DFT results

Compound; Symmetry; System; Method; Computed direct gap Eg,dir [eV]
Ag2AlGaS4; I-42m; -; HSE06 hybrid DFT; 2.238
C6H8Cl2N2Ni; P2/c; -; HSE06 hybrid DFT; 3.763
C14H14N4O6; P-1; -1.5% uniaxial strain along [100]; HSE06+D3(BJ); 3.493
C12H16Cl4N2O6Pt; P-1; -; EV93; 1.252
C3H3BrN2O3; P21/m; -; r2SCAN+rVV10; 3.261
InGa2Al3As6; R3; -; HSE06 hybrid DFT; 1.646
OsO2F4; P61; -; HSE06+D3(BJ); 3.855
Cd2HgS2Te; Cm; at 2 GPa; HSE06 hybrid DFT; 0.992
bismuth tribromide; R-3; -; HSE12; 3.915
AsH4Br; P4/nmm; -; r2SCAN+D3(BJ); 4.418
Mg2C; Fm-3m; +2% uniaxial strain along [111], other dimensions held; SCAN+rVV10; 1.782
Ca3VN3; Cmcm; -; GW (G₀W₀@HSE06); 1.930